Simulation summary

CaVO3 (P4mm)
functional: r2SCAN+U
largest atomic moment: 0.70 μB
magnetisation: 0.00 T
lead of parallel spins over the best other order: -54 meV per magnetic atom

V2TeCl2 (P63/mmc)
functional: r2SCAN meta-GGA
volume: 23 Å³ per atom

FeHPO3 (Cmc21)
functional: r2SCAN+U
largest atomic moment: 3.50 μB
magnetisation: 0.00 T
lead of parallel spins over the best other order: -2 meV per magnetic atom

CsAc2CuSe4 (Cmcm)
functional: r2SCAN+rVV10
density: 6.24 g/cm³
energy above competing phases: 10 meV/atom
cohesive energy: 4.75 eV/atom

LiNa3Br4 (#36)
functional: GGA-PBE
volume: 27 Å³ per atom

Ag2ZnO2 (P41212)
functional: HSE06 hybrid DFT
calculated band gap: 1.3 eV

Al2Cu5Pt8 (#82)
functional: r2SCAN meta-GGA
energy of formation: -0.4 eV per atom

BePd3La (#221)
functional: GGA-PBE
volume: 18 Å³ per atom

KMn2SbTe (I4mm)
functional: a study of an altermagnet's splitting in HSE06 (with r2SCAN+rVV10's k-mesh correction)
remark: from a coarse k-mesh
mean altermagnetic splitting in HSE06: 0.243 eV

MgCuAcS3 (#11)
functional: HSEsol
energy of formation: -1.6 eV per atom

SnZr2Hf3Sb3 (#63)
functional: r2SCAN meta-GGA
volume: 22 Å³ per atom

SrCoGe2O6 (R-3)
functional: r2SCAN+U
volume: 13 Å³ per atom

CdSiP2 (#122)
functional: r2SCAN meta-GGA
shear modulus: 43 GPa
Young's modulus: 109 GPa

YMn3FeB (P6/mmm)
functional: r2SCAN meta-GGA
largest atomic moment: 2.85 μB
magnetisation: 1.48 T
size of the spin polarisation at Fermi level: 35 %
lead of parallel spins over the best other order: 27.2 meV per magnetic atom

Bi2Sr2Ba4O11 (#1)
functional: r2SCAN meta-GGA
net moment: 0.0 μB per atom

Pd2CsBr5 (#15)
functional: a learned potential, which relaxed it where DFT didn't
volume, as a learned potential alone relaxes it: 29.68 Å³ per atom
formation energy, as a learned potential alone relaxes it: -0.765 eV per atom
energy above rivals, as a learned potential alone relaxes it: 64 meV per atom

HgF3 (Cmmm)
functional: r2SCAN meta-GGA
net moment: 0.0 μB per atom

Ca3SrS4 (#221)
functional: r2SCAN+rVV10
volume: 24 Å³ per atom

EuCsGeS4 (#4)
functional: r2SCAN+rVV10
net moment: 0.9 μB per atom

IrF4 (#43)
functional: r2SCAN meta-GGA
energy of formation: -1.6 eV per atom

CoRbS2 (#119)
functional: r2SCAN meta-GGA
largest atomic moment: 2.23 μB
magnetisation: 0.00 T
size of the spin polarisation at Fermi level: 0.0 %
lead of parallel spins over the best other order: -214.8 meV per magnetic atom

Ca2PH (#227)
functional: GGA-PBE
volume: 23 Å³ per atom

MnPb2SiO6 (#4)
functional: r2SCAN+U
volume: 16 Å³ per atom

CsNiO3 (P63/mmc)
functional: r2SCAN+U
largest atomic moment: 0.29 μB
magnetisation: 0.14 T
size of the spin polarisation at Fermi level: 100 %
lead of parallel spins over the best other order: 6 meV per magnetic atom